DFT results

Compound; Case; Theory; Remark; Result
gaseous SiH3CH2SiH2Me; name: 1,3-disilabutane; B2GP-PLYP-D3(BJ)//ωB97X-D3(BJ); -; "vertical IE 10.68 eV; adiabatic IP 9.59 eV"
gaseous BBr2(SH); name: dibromo(sulfanyl)borane; CCSD(T)//ωB97X-D3(BJ); not checked against measurements; "vertical IE 10.44 eV; adiabatic IP 10.13 eV; adiabatic electron affinity EA_ad 0.53 eV; vertical detachment energy of the anion 1.84 eV"
gaseous Ge(NMe2)4; name: tetrakis(dimethylamino)germane; ωB97M-V//ωB97X-D3(BJ); not checked against measurements; "vertical IE 7.67 eV; adiabatic IP 7.22 eV"
gaseous W(CO)4(NH3); name: amminetetracarbonyltungsten; ωB97M-V//ωB97X-D3(BJ); not checked against measurements; "vertical IE 7.29 eV; EA_v 0.91 eV; adiabatic electron affinity EA_ad 1.16 eV; vertical detachment energy of the anion 1.51 eV"
gaseous Co(SiCl3)(CO)4; name: tetracarbonyl(trichlorosilyl)cobalt; r2SCAN-D4//ωB97X-D3(BJ); "not checked against measurements; the double hybrid and the other functionals disagree"; "vertical IE 9.24 eV; adiabatic IP 8.64 eV; EA_v 0.77 eV; adiabatic electron affinity EA_ad 1.74 eV; vertical detachment energy of the anion 2.77 eV"
gaseous FeH(CO)3; name: tricarbonylhydridoiron; PBE0-D3(BJ)//ωB97X-D3(BJ); not checked against measurements; "vertical IE 8.07 eV; adiabatic IP 7.76 eV; EA_v 1.20 eV"
gaseous NbOF2; name: difluorooxoniobium; B2GP-PLYP-D3(BJ)//ωB97X-D3(BJ); not checked against measurements; "vertical IE 9.04 eV; adiabatic IP 8.74 eV; EA_v 1.40 eV; adiabatic electron affinity EA_ad 1.54 eV; vertical detachment energy of the anion 1.58 eV"
gaseous RhCp(CO)(PMe3); name: carbonyl(cyclopentadienyl)(trimethylphosphine)rhodium; r2SCAN-D4//ωB97X-D3(BJ); not checked against measurements; "vertical IE 6.57 eV; adiabatic IP 6.31 eV"
gaseous AlCl(NiPr2); name: chloro(diisopropylamido)aluminium; PBE0-D3(BJ)//ωB97X-D3(BJ); not checked against measurements; "vertical IE 7.83 eV; adiabatic IP 6.22 eV; EA_v 1.12 eV; adiabatic electron affinity EA_ad 1.62 eV; vertical detachment energy of the anion 2.07 eV"
gaseous Mo(CNMe); name: (methyl isocyanide)molybdenum; PBE0-D3(BJ)//ωB97X-D3(BJ); a ground state's spin is unsure; vertical IE 6.49 eV
gaseous AlH2(PH3); name: dihydrido(phosphine)aluminium; CCSD(T)//ωB97X-D3(BJ); not checked against measurements; "vertical IE 6.63 eV; adiabatic IP 5.89 eV; EA_v 0.47 eV; adiabatic electron affinity EA_ad 0.83 eV; vertical detachment energy of the anion 1.16 eV"
gaseous Al(C5Me5); name: (pentamethylcyclopentadienyl)aluminium; PBE0-D3(BJ)//ωB97X-D3(BJ); not checked against measurements; "vertical IE 7.23 eV; adiabatic IP 6.89 eV"
gaseous ReO2H; name: hydridodioxorhenium; B2GP-PLYP-D3(BJ)//ωB97X-D3(BJ); "not checked against measurements; the double hybrid and the other functionals disagree; a ground state's spin is unsure; spin-contaminated"; vertical IE 11.22 eV
gaseous TiS; name: titanium monosulfide; B2GP-PLYP-D3(BJ)//ωB97X-D3(BJ); "not checked against measurements; spin-contaminated"; "vertical IE 7.04 eV; adiabatic IP 6.92 eV; EA_v 1.19 eV"
gaseous CH2FO; name: fluoromethoxy radical; ωB97M-V//ωB97X-D3(BJ); not checked against measurements; "vertical IE 12.24 eV; IE_ad (rearranged cation structure) 7.19 eV; EA_v 2.09 eV; vertical detachment energy of the anion 2.95 eV"
gaseous GeMe(OH)3; name: trihydroxy(methyl)germane; r2SCAN-D4//ωB97X-D3(BJ); not checked against measurements; "vertical IE 10.22 eV; adiabatic IP 9.84 eV"
gaseous Ag(C2H4); name: (ethylene)silver; B2GP-PLYP-D3(BJ)//ωB97X-D3(BJ); not checked against measurements; "vertical IE 6.40 eV; adiabatic IP 6.05 eV; EA_v 0.64 eV; adiabatic electron affinity (AEA) with the anion as a loose complex of fragments 1.16 eV; E(neutral) − E(anion) at the optimised anion geometry (weakly bound fragments) 1.23 eV"
gaseous MoO2Cl2; name: dichlorodioxomolybdenum; r2SCAN-D4//ωB97X-D3(BJ); not checked against measurements; "vertical IE 11.64 eV; adiabatic IP 11.37 eV; EA_v 1.67 eV; adiabatic electron affinity EA_ad 2.40 eV; vertical detachment energy of the anion 2.81 eV"
gaseous HfI(NMe2)3; name: tris(dimethylamido)iodohafnium; r2SCAN-D4//ωB97X-D3(BJ); not checked against measurements; "vertical IE 7.41 eV; adiabatic IP 7.19 eV"
gaseous GaF2; name: gallium difluoride; B2GP-PLYP-D3(BJ)//ωB97X-D3(BJ); not checked against measurements; "vertical IE 10.46 eV; adiabatic IP 9.23 eV; EA_v 2.40 eV; adiabatic electron affinity EA_ad 2.84 eV; vertical detachment energy of the anion 3.27 eV"
gaseous SiF3(hfac); name: trifluoro(hexafluoroacetylacetonato)silane; r2SCAN-D4//ωB97X-D3(BJ); not checked against measurements; "vertical IE 10.78 eV; IE_ad (rearranged cation structure) 10.29 eV; EA_v 1.68 eV; adiabatic electron affinity EA_ad 2.96 eV; vertical detachment energy of the anion 3.38 eV"
gaseous GaMe3; name: trimethylgallium (TMGa); PBE0-D3(BJ)//ωB97X-D3(BJ); -; vertical IE 9.37 eV
gaseous ScI2(OH); name: hydroxodiiodoscandium; PBE0-D3(BJ)//ωB97X-D3(BJ); not checked against measurements; "vertical IE 9.11 eV; IE_ad (rearranged cation structure) 8.76 eV; adiabatic electron affinity EA_ad 1.58 eV"
gaseous InH2Br; name: bromodihydridoindium; PBE0-D3(BJ)//ωB97X-D3(BJ); not checked against measurements; "vertical IE 9.99 eV; adiabatic IP 9.70 eV; EA_v 0.53 eV; adiabatic electron affinity EA_ad 1.14 eV; vertical detachment energy of the anion 1.98 eV"